Calculated properties

dissociation of adsorbed (CH3)2NNH2 to adsorbed N(CH3)2 and NH2 on the Rh(111) surface with CO preadsorbed at a coverage of 9.9 nm⁻², surface cell area 1.01 nm² by harmonic transition-state theory on rev-vdW-DF2 (remark: this method missed its lab check on clean surfaces' barriers; the surface itself rearranges; the layer rearranges into a higher form than its reference, and a lower one may exist; any barrier to entering the layer is left out; the saddle is mainly another motion than the bond's breaking; may be too fast, as any rise to the separated fragments isn't counted) -> decadic logarithm of the reactive sticking coefficient at 300 °C in the absence of blocking by the layer -4.7
amorphous In-Ga oxide (In:Ga = 1:1), O atom (bonded to 2 In and 1 Ga; 2.98 Å from the defect) at an O vacancy holding one H (charge -1; as H on metal; the missing O was bonded to 3 In and 1 Ga; nearest metals In at 1.6 Å, Ga at 1.7 Å, In at 2.4 Å, In at 2.4 Å and Ga at 3.6 Å) by HSE06 on r2SCAN geometries (remark: such values missed their lab check; a learned potential made the glass; metals trap two of the electrons, and in HSE06 such forms are almost never as stable as charge +1) -> C_Q(¹⁷O) 5.55 MHz
P-4m2 Si3Ge with 3.8×10²⁰ In atoms/cm³ occupying 3.12% of the Ge positions, chemically ordered alloy, periodic neutral impurities, r2SCAN lattice of the undoped host, spin-orbit coupling neglected by LAK on r2SCAN geometries (remark: not checked against measurements) -> band velocity at EF normalised to the undoped value after correction for band folding by the dopant array 0.90, band-unfolding weight on the Fermi surface 72 %, relative In weight in the band's Fermi-surface states 8.5 %, host band weight on the substitution site before doping (at the Fermi surface) 1.1 %
transgranular (lattice) diffusion of S in fcc Au by RPBE (remark: the same calculation in r2SCAN missed its lab check) -> total activation energy for diffusion 0.44 eV
Pca2₁ ZrO2 with Sc on 6.25% and W on 3.12% of the cation sites, zero stress, single Zr29Sc2WO64 SQS, homogeneous polarization switching via the tetragonal phase by r2SCAN+rVV10 (remark: this method missed its lab check; real films switch at far lower fields) -> forward-switching intrinsic Ec, from the steepest gradient of the energy–polarization path 9.4 MV/cm, intrinsic coercive field from the maximum slope of the switching path, backward 10.0 MV/cm
bare Ir(111), ordered monolayer of the phosphonic acid C11H25O3P (R-PO(OH)2 → RPO3H* + ½ H2, R = undecyl) by optB88-vdW on rev-vdW-DF2 geometries (remark: not checked against measurements; a thicker slab probably binds a little more strongly; a small difference, which magnifies errors) -> incremental reaction energy per added molecule (3.93 → 4.49 nm⁻², negative if exothermic) -2.7 eV, incremental reaction energy per added molecule (4.49 → 5.24 nm⁻², negative if exothermic) -1.8 eV
C2H2_ads → CHC_ads + H_ads on aluminum-terminated Ni2Al3(10-11) by RPBE//rev-vdW-DF2 -> transition-state energy relative to the adsorbed reactant 1.63 eV, transition-state energy relative to the gas-phase reactant -0.65 eV
(110)-oriented silicon passivated with one hydrogen atom on each topmost atom, ordered monolayer of the alkyne C8H6 (Si-H* + R-C≡CH → Si-CH=CHR*, R = phenyl), areal density 4.79 nm⁻², 2-molecule supercell by r2SCAN+rVV10 on rev-vdW-DF2 geometries (remark: this kind of calculation missed its lab check; such changes were mostly too negative) -> vacuum level shift ΔE_vac on coating, excluding band bending -1.00 eV
2H-aluminum nitride, Al-site vanadium, charge -1, spin 3/2, about C1 symmetry, nucleus: Al with 4 N at 1.85 to 1.91 Å, 3.03 Å from the atom with the most spin, mean of 2 alike by HSE (remark: the isotropic part lacks core polarization) -> smallest-magnitude principal value of the ²⁷Al hyperfine tensor 4.30 MHz, principal ²⁷Al hyperfine coupling of second-largest magnitude 4.53 MHz, largest-magnitude principal value of the ²⁷Al hyperfine tensor 6.35 MHz
Ti on Si's site with added H near the interface of nitrided SiO2 on the polar faces of 4H-SiC, 4H-SiC (0001) Si-face/SiO2 after nitridation, interface 1, 3.1 Å into the 4H-SiC by TASK (remark: one site in one model; a metastable level in HSE06; its depth differs with its charge; not checked against measurements) -> (+1/0) charge transition level above the VBM of 4H-SiC 1.10 eV, (0/-1) charge transition level above the VBM of 4H-SiC 0.87 eV
Si_Zr in a-ZrB2, averaged over sites by r²SCAN (remark: not checked against measurements; a learned potential made the glass; some hops differ from the host atom's; sites were chosen for an easy hop of the host's atom) -> binding energy to a neighboring Zr vacancy (positive = attractive) 0.23 eV
monolayer ZrSSe on monolayer PtSe2, Se-Zr-S from the bottom, in the stacking halfway between AbC AbC and AbC BcA, stacking listed bottom to top, anions in uppercase, layers strained to a common in-plane lattice constant by optB86b-vdW (remark: not checked against measurements; sensitive to the choice of valence shells) -> E − E(AbC AbC) 37.75 meV per unit cell, interlayer distance between facing atomic planes 3.108 Å
β-Si3N4(0001) covered with NH2 (6.0 nm⁻²) and NH (6.0 nm⁻²), band of the bend of NH bonded to two Si (the lower in wavenumber of 2 such; one mode per cell) at the reacting site after the step N-H* + N-Hf(NH2)3* → (N)2Hf(NH2)2* + NH3 (earlier: HfCl4 binds at N-H and loses Cl as HCl, then NH3 replaces the grafted group's Cl with NH2, releasing HCl (three times)), cell area 1.5 nm² by r2SCAN+rVV10 (remark: the product may have lower forms; less sure, as it couples to atoms that were held) -> fraction of the band's vibrational character from the assigned motion 53 %
SiH2Cl2* → SiHCl2* + H* on O-precovered, Si-terminated Mo3Si(110) (17.0 O/nm²), surface cell area 1.35 nm² by r2SCAN+rVV10//rev-vdW-DF2 (remark: the same calculation in rev-vdW-DF2 missed its lab check on clean surfaces' barriers; the layer has a lower arrangement that the search missed; the barrier may be too high, as the path starts above the reactants' lowest state; the surface itself rearranges; counts from the reactant's rearranged layer; the top may be too high, as its layer is in a higher form than the reactant's; the search may have missed a lower arrangement of the layer; may include a further rebuilding of the surface) -> transition-state energy relative to the gas-phase reactant 5.97 eV
amorphous In-Zn oxide (In:Zn = 1:2), Zn atom (bonded to 4 O; 3.47 Å from the defect) at an O vacancy with one H 2.4 Å away (charge -1; as H on metal; the missing O was bonded to 2 In and 2 Zn; the metals nearest to the vacant site are In at 1.8 Å, Zn at 2.2 Å, In at 2.4 Å, Zn at 2.4 Å and Zn at 3.5 Å) by HSE06 on r2SCAN geometries (remark: such values missed their lab check; a learned potential made the glass; it may ionize in a larger cell; metals trap two of the electrons, and in HSE06 such forms are almost never as stable as charge +1) -> QCC C_Q for Zn-67 -23.1 MHz
4H-silicon carbide (No. 186), As_i, polytype 4H, defect charge +5, defect conc. 1E20/cm3, excl. free-carrier scattering by r2SCAN + T-matrix and Boltzmann transport (remark: this method missed its lab check on dopants that give free carriers; the defect's scattering is probably a little low) -> κL (⊥ c, 300 K) 172 W m⁻¹ K⁻¹, κL ∥ c at 300 K 156 W m⁻¹ K⁻¹
Si3H8* on Si-terminated C54-TiSi2(111) precovered by I* at 5.9 nm⁻², surface cell area 1.36 nm² by rev-vdW-DF2 (remark: this method missed its lab check on clean surfaces; it may split as it lands; an adsorbed state may be short-lived; the layer has a lower arrangement that the search missed; it binds differently on the clean surface) -> ΔΔE_ads vs. clean surface (positive = weaker binding) 0.30 eV
reaction 2 Co(acac)2(g) + 7 SiCl4(g) → Co2Si(s) + 6 SiCl2(g) + 6 C2H2(g) + 8 CO(g) + 16 HCl(g), acac: acetylacetonate by optB88-vdW//rev-vdW-DF2 (remark: this method missed its lab check, putting depositions too far uphill) -> electronic energy change of the reaction, ΔE 45.71 eV, reaction Gibbs energy at 200 °C with all gaseous species at partial pressures of 1 bar 22.30 eV, reaction Gibbs energy at 300 °C with all gaseous species at partial pressures of 1 bar 18.06 eV, reaction Gibbs energy at 400 °C with all gaseous species at partial pressures of 1 bar 13.82 eV
SiH2Cl2* → SiHCl2* + H* on Cl-precovered, Si-terminated CoSi2(111) (9.0 Cl/nm²), surface cell area 1.12 nm² by rev-vdW-DF2 (remark: not checked against measurements; the surface itself rearranges; may include a further rebuilding of the surface) -> reaction energy with each species adsorbed separately 0.78 eV
near-interface trivalent germanium (two Ge back bonds, one O back bond), GeO2 on Ge(001), 0.9 Å into the Ge from interface 1, total charge 0, reaction: among the atoms of Ge-H + HCl, a step that breaks Ge-H and O-H and forms Ge-Cl and H-H by r2SCAN + harmonic transition-state theory (remark: one path at one site in one model; a more direct path may be much lower; only H's modes are counted; no tunnelling; not checked against measurements) -> deuterium kinetic isotope effect (kH/kD) on the forward rate constant at 125 °C 2.3, deuterium kinetic isotope effect (kH/kD) on the forward rate constant at 400 °C 1.7
TaBr5* → TaBr4* + Br* on Cl-precovered, Si-terminated TaSi2(10-12) (7.9 Cl/nm²), surface cell area 1.53 nm² by r2SCAN+rVV10//rev-vdW-DF2 (remark: the same calculation in rev-vdW-DF2 missed its lab check on clean surfaces' barriers; the surface itself rearranges; counts from the reactant's rearranged layer; the top may be too high, as its layer is in a higher form than the reactant's; may include a further rebuilding of the surface) -> transition-state energy relative to the gas-phase reactant 0.75 eV
In-Ga-O in the amorphous phase (In:Ga at. ratio 1:5), Ga atom (bonded to 4 O; 3.83 Å from the defect) at an O vacancy holding one H (charge +1; as H on metal; the missing O was bonded to 3 Ga; nearest metals Ga at 2.0 Å, Ga at 2.1 Å, Ga at 2.2 Å, In at 3.5 Å and In at 3.7 Å) by r²SCAN (remark: such values missed their lab check; a learned potential made the glass; the sign means little, as η is near 1) -> nuclear quadrupole coupling constant C_Q of ⁷¹Ga 15.5 MHz, quadrupolar asymmetry parameter ηQ 0.93
amorphous mixed oxide of indium, gallium and zinc in the atomic proportions 2:1:1, O atom (of a hydroxyl; neighbours Ga at 1.89 Å (which has 4 O), In at 2.22 Å (6 O); H at 0.966 Å; 0.97 Å from the defect) at interstitial H (charge +1; as a hydroxyl; nearest metals Ga at 2.5 Å, In at 2.7 Å, In at 3.0 Å, In at 3.3 Å and Zn at 3.5 Å), 1 eV broadening applied, energy calibrant: measured ZnO peak by r2SCAN with half a core hole (remark: such values missed their lab check; a learned potential made the glass) -> O K-edge absorption onset at a cross section of 0.25 Mb 534.32 eV, spectral centroid Ec of the oxygen K-edge absorption in the range 528 to 548 eV 540.15 eV, X-ray absorption peak energy Ep (O K edge, 1st of 2 peaks) 536.4 eV, position of the 2nd of 2 oxygen K-edge absorption peaks 540.8 eV
bond scission step AlH(CH3)2* → Al(CH3)2* + H* on the Al/Ir-terminated (110) facet of IrAl at an initial coverage of 9.8 F* per nm², surface cell area 1.02 nm² by RPBE//rev-vdW-DF2 (remark: the layer has a lower arrangement that the search missed; the saddle has no imaginary mode on a rigid slab; the surface itself rearranges; the layer rearranges into a higher form than its reference, and a lower one may exist; the search may have missed a lower arrangement of the layer; may include a further rebuilding of the surface) -> transition-state energy relative to the gas-phase reactant -2.73 eV